With HSE06 on r2SCAN geometries, we obtain for the O atom (of those within 4 Å) whose 1s level changes most at an O vacancy holding one H (charge -1; with two electrons trapped on metals) in amorphous GaZnO_x (Ga/Zn = 1/5) (remark: such values missed their lab check; a learned potential made the glass; some sites may ionize in a larger cell; some sites aren't minima in HSE06; most sites are probably less stable than at charge +1) a size of the quadrupole coupling C_Q of ¹⁷O (mean over the 7 sites where it's bonded to 4 Zn) of 2.03 MHz.